According to r2SCAN meta-GGA, tetragonal Au1 Mo2 Ti3 [P4/mmm, #123] has a colour CIELAB (L*) of 80, a colour CIELAB (a*) of -1, a colour CIELAB (b*) of 2 and a colour CIELAB (C*) of 2.

At the r2SCAN meta-GGA level, Nb4W3Rh [Pmmm] shows a colour CIELAB (L*) of 84, a colour CIELAB (a*) of 1, a colour CIELAB (b*) of 7 and a colour CIELAB (C*) of 7.

According to r2SCAN meta-GGA, orthorhombic Ag4 Sr3 Zn4 [Immm, #71] has a colour CIELAB (L*) of 88, a colour CIELAB (a*) of 0.00, a colour CIELAB (b*) of 0.00 and a colour CIELAB (C*) of 0.00.

According to r2SCAN+rVV10, rhombohedral As2 Ba1 In2 [R-3m, #166] has a colour CIELAB (L*) of 71, a colour CIELAB (a*) of 1, a colour CIELAB (b*) of -3 and a colour CIELAB (C*) of 3.